Computed values

formula & symmetry & case & functional & remark & result \\
\hline
vacancy-compensated Y-doped Hf$_{0.5}$Zr$_{0.5}$O$_{2}$ (monoclinic, P21/c) with 12.5% Y on cation sites and 3.12% vacancies on O sites & - & lattice-matched to the polar phase's (001) plane under +2% biaxial strain, own minimum-energy orientation, cation disorder from a single Hf$_{14}$Zr$_{14}$Y$_{4}$O$_{62}$ SQS & r²SCAN+rVV10 & - & cell volume normalised by the number of cation sites 35.42 Å³; mean of the two in-plane normal stresses (positive in tension) 0.2 GPa \\
Zr5Sn3P & P63/mcm & r2SCAN structure & r²SCAN+SOC + Boltzmann transport with a constant mean free path & the same calculation in r2SCAN missed its lab check & effective carrier density derived from the magnitude of the averaged Hall coefficient at 295 K 1.00 ×10²² cm⁻³; μ$_{H}$/λ at 295 K (mean free path λ in nm) 2.44 cm²/Vs \\
iPrOH adsorbed on fluorinated α-Al2O3(0001), with 15.3 bridging F per nm² & - & adsorbed without dissociation, 0.73/nm² & HSE06-D3//r²SCAN+rVV10 & not checked against measurements & ΔE$_{ads}$ (negative means binding) -0.35 eV \\
an isolated pair of neutral Mo atoms & - & lowest electronic state found, head-on collision, by centre-of-mass energy & scalar-relativistic PBE0 & not checked against measurements & closest-approach distance at 1 eV 1.646 Å; closest-approach distance at 3 eV 1.587 Å; closest-approach distance at 10 eV 1.472 Å; closest-approach distance at 30 eV 1.317 Å; closest-approach distance at 100 eV 1.107 Å; closest-approach distance at 300 eV 0.901 Å \\
reaction Ru(EtCp)2* → Ru(cyclo[C(CHCH3)CHCHCHCH])(EtCp)* + H* on Ru(0001) precovered with 0.6 (EtCp) per nm² & - & periodic surface cell of 1.59 square nanometres & harmonic transition-state theory on r²SCAN+rVV10//rev-vdW-DF2 & the same calculation in rev-vdW-DF2 missed its lab check on clean surfaces' barriers; any barrier to entering the layer is left out; may be too fast, as any rise to the separated fragments isn't counted & log10 γ (reaction probability per gas-phase collision with the surface, no blocking by the layer, 300 °C) 0.0 \\
a-In–Ga–Zn–O with cation ratio In:Ga:Zn = 2:1:1 & - & Zn atom (bonded to 6 O at 2.01 to 2.22 Å), pristine structure from quench run 2 & LAK on r²SCAN geometries & such values missed their lab check; a learned potential made the glass & ⁶⁷Zn quadrupolar coupling constant C_Q 15.2 MHz \\
decomposition of adsorbed CHCHCHCHC to adsorbed CHCHCH and adsorbed CHC on Al/Ir-terminated IrAl(110) & - & - & optB88-vdW//rev-vdW-DF2 & the same calculation in rev-vdW-DF2 missed its lab check & forward barrier E$_{a}$,fwd, referenced to the adsorbed reactant 0.97 eV \\
the gas-phase ligand exchange InF3 + SiH3N(CH3)2 → In(N(CH3)2)F2 + SiH3F & - & - & PW6B95-D3(BJ) on a saddle from the learned potential OrbMol-v2 & not checked against measurements; DFT didn't confirm this saddle & electronic energy of the singlet transition state relative to the separated reactants -96.6 kJ mol⁻¹ \\
the gas-phase dissociation BBr2I → BBr2 + I & - & - & PBE0-D3(BJ)//ωB97X-D3(BJ) & not checked against measurements & bond cleavage energy at 0 K 3.38 eV \\
α-quartz SiO2 & P3221 & interstitial O next to interstitial O, charge 0, spin 1, about C1 symmetry, nucleus: O with 2 Si at 1.62 to 1.63 Å, 3.48 Å from the atom with the most spin & HSE06 hybrid DFT & - & principal component of A(¹⁷O) with the smallest absolute value -0.51 MHz; ¹⁷O principal hyperfine coupling constant (middle by magnitude) -0.66 MHz; oxygen-17 hyperfine interaction tensor eigenvalue farthest from zero -4.74 MHz; core spin-polarisation contribution to A$_{iso}$(¹⁷O) 0.87 MHz \\
vacancy of Se in free-standing monolayer WSSe (Janus 2H) & - & - & r²SCAN+rVV10 & - & thermodynamically stable charge state with the Fermi level at mid-gap 0.00 e \\
InGaZnO$_{4}$ quenched into the amorphous state at 3 K ps⁻¹ & - & O atom (bonded to 1 In, 2 Ga and 1 Zn; to 1 In, 1 Ga and 1 Zn without the defect; 2.47 Å from the defect) at interstitial H (charge -1; as H on metal; nearest metals In at 1.8 Å, Ga at 2.1 Å, Ga at 2.6 Å, Ga at 2.8 Å and Ga at 2.8 Å) & r2SCAN meta-GGA & such values missed their lab check; a learned potential made the glass; usually not the lowest form at this charge; includes a lasting rearrangement of the glass & ¹⁷O QCC (C_Q) 1.80 MHz; η$_{Q}$ 0.75 \\